DFT results

Formula	Symmetry	Case	Functional	Remark	Result
one Mg atom on suspended graphene containing a single C vacancy	-	-	HSE06+rVV10 on r2SCAN+rVV10 geometries	the same calculation in r2SCAN+rVV10 missed its lab check	Eb at the lowest-energy site, relative to the free atom (positive = bound) 1.96 eV; energy at the penetration transition state, referenced to the free atom 0.95 eV; energy at the most stable site relative to an adatom on the pristine sheet -1.79 eV; energy difference between the penetration transition state and an adatom on the pristine sheet, positive if the transition state is higher 1.12 eV
bcc W(110) / Pd3Si-terminated Fe2P-type Pd2Si(0001) junction	-	listed from the bottom up, matched at 21:4 surface cells, strained by up to 1.9%, each crystal's close-packed rows turned from the last one's by 14°	PBEsol + Landauer transport	the same calculation in r2SCAN missed its lab check on sharp joins of pure metals; an idealized interface; may not be converged	specific resistance 3.06 fΩ m²; mean reflection coefficient for electrons arriving from the bottom W layer 76.0 %; mean electron reflection probability, upper Pd2Si side 55.3 %; Landauer conductance divided by cross-sectional area 0.2144 ×10¹⁵ S/m²
solid CCl3F3Si (SMILES FC(F)(F)[Si](Cl)(Cl)Cl)	-	molecular crystal, space group C2/m, 2 formula units per primitive cell	rev-vdW-DF2	-	ρ 2.017 g cm⁻³; unique-axis cell parameter 9.252 angstrom; lowest zone-centre optical phonon wavenumber 22 cm^-1
amorphous multicomponent oxide with In, Ga and Zn cations in a mole ratio of 3:1:2	-	O atom (bonded to 2 Ga and 2 Zn; 3.48 Å from the defect) at interstitial H (charge -1; as a hydroxyl; nearest metals Zn at 2.5 Å, Ga at 2.9 Å, In at 2.9 Å, Ga at 2.9 Å and In at 3.0 Å)	HSE06 on r2SCAN geometries	such values missed their lab check; a learned potential made the glass; it may ionize in a larger cell; metals trap two of the electrons, and in HSE06 such forms are almost never as stable as charge +1; the sign means little, as η is near 1	¹⁷O quadrupolar coupling constant C_Q -2.82 MHz
Dy2O3	Ia-3	Y on Dy's site, on the 8a site with 6 O neighbours at a mean 2.28 Å, with the pure elements as reservoirs	rev-vdW-DF2 with HSE06 band edges	the guest's 4f shell is frozen; not checked against measurements	formation energy for EF in the middle of the band gap -0.31 eV; ground-state defect charge for EF − EV = Eg/2 0.00 e
first TS of Si-N bond scission by the OH⁻ ion in aqueous solution (Si(OH)3-NHSiF3 cluster model of silicon nitride)	-	3 further explicit waters, etchant at 1 mol/L, associative path; at this point: Si-O forms and H transfer	ωB97M-V/SMD//B3LYP-D4	-	Wiberg bond index of the Si–N bond to the leaving group 0.65; IAO partial charge of the central Si 1.86 e; leaving-nitrogen IAO charge -1.23 e; Wiberg bond index of the forming Si–O bond 0.20
first transition structure for H3O⁺-assisted scission of the In-N bond of In(OH)F(H2O)-NHIn(OH)2(H2O), a molecular model of InN, by HF in water	-	3 further explicit waters, etchant at 1 mol/L, its parts already together, a path on which the metal first binds the new group; at this point: In-F forms	B3LYP-D4/C-PCM	-	In–N_LG distance (LG: leaving group) 2.146 angstrom; magnitude of the unstable-mode frequency 93 cm^-1; indium–fluorine separation along the forming bond 2.889 angstrom; angle of the bond being formed to the leaving-group bond 77 degrees
ion-pair production in the gas phase (e + Ru(CO)4(PF3) → Ru(CO)4⁺ + PF3⁻ + e)	-	-	PBE0-D3(BJ)//ωB97X-D3(BJ)	not checked against measurements	0 K thermochemical limit for the reaction 9.19 eV
ZnInGaO4	#160	Ti dopant on a Ga site	HSE	-	dNN(Ti–O) at q = +1 1.86 angstrom; Δr(Ti) from the lattice site, q = +1 0.01 angstrom
a-Al2O3 with a surface OH coverage of 7.2 per nm²	-	reaction [C6H5S]* + MoCl5 → Cl* + [C6H5S]MoCl4 at a full inhibitor layer of benzenethiol (bound by PhSH + OH* → C6H5S* + H2O; 2.7 per nm²), 1.11 nm² cell	r2SCAN+rVV10	not checked against measurements; one patch of a glass that a learned potential made; the slab has a lower form	overall energy change of reaction from isolated reactants to isolated products -0.71 eV
gas-phase reaction GeCl3(OMe) → GeHCl3 + HCHO	-	-	ωB97M-V//PBE0-D3(BJ)	not checked against measurements	one-step enthalpic barrier at 298 K 293.5 kJ/mol; one-step activation free energy at 298 K and 1 bar 297 kJ/mol; one-step activation free energy at 500 K and 1 bar 299 kJ/mol; one-step activation free energy at 700 K and 1 bar 301 kJ/mol
reaction 31 Ni(CH2CHCH2)Cp(g) + 12 SiCl4(g) + 55 H2(g) → Ni31Si12(s) + 31 CpH(g) + 31 CH3CHCH2(g) + 48 HCl(g)	-	-	RPBE//rev-vdW-DF2	this method missed its lab check, putting depositions too far uphill	electronic energy of reaction -20.81 eV; reaction free energy at 200 °C with each gas at 1 bar -31.84 eV; reaction free energy at 300 °C with each gas at 1 bar -35.18 eV; reaction free energy at 400 °C with each gas at 1 bar -38.28 eV
Nb3B4	#71	axes a < b < c	r2SCAN + Boltzmann transport with electron-phonon scattering	this method missed its lab check on Hall coefficients for a constant mean free path	normal Hall coefficient at 295 K (low field along a, negative for n-type conduction) -2.95 ×10⁻¹⁰ m³/C; ordinary Hall effect (OHE) coefficient in a weak b-axis magnetic field at 295 K (negative for electrons) -0.131 ×10⁻¹⁰ m³/C; ordinary Hall resistivity per unit field ρH/B at 295 K for weak B along c (negative for electron-like conduction) -0.965 ×10⁻¹⁰ m³/C; orientation-averaged normal Hall coefficient at 295 K (low field, negative for n-type conduction) -1.35 ×10⁻¹⁰ m³/C; Hall mobility μH limited by electron-phonon scattering (T = 295 K, from orientationally averaged quantities) 14 cm²/(V s)
Kr + Te system (two neutral atoms in free space)	-	lowest electronic state found, head-on collision, by centre-of-mass energy	scalar-relativistic PBE0	not checked against measurements	r_min at 1 eV 2.643 angstrom; r_min at 3 eV 2.158 angstrom; r_min at 10 eV 1.834 angstrom; r_min at 30 eV 1.546 angstrom; r_min at 100 eV 1.222 angstrom; r_min at 300 eV 0.942 angstrom
non-crystalline Si3N4 with 4.3 surface NH2 and 4.3 surface NH per square nanometer	-	reaction N-H* + MoO2Cl2 → N-MoO2Cl* + HCl at a full inhibitor layer of 1,2,4-triazole (bound by triazole + NH2* → C2H2N3* + NH3; 3.4 per nm²), less one molecule per cell,, 1.16 nm² cell	r2SCAN+rVV10	not checked against measurements; its edge-sharing tetrahedra may be unusually reactive; one patch of a glass that a learned potential made; the slab has a lower form	ETS − E(separated reactants) 0.26 eV; activation barrier from the adsorbed state 1.71 eV; reaction energy from the separated reactants to the adsorbed products 0.18 eV; overall energy change of reaction from isolated reactants to isolated products 0.47 eV
a 4-layer stack of H-MoTe2 in AbA BcB CaC AbA stacking	-	sites lettered from the bottom, anions in capitals	r2SCAN+rVV10	-	lattice constant (fixed at the monolayer value) 3.536 angstrom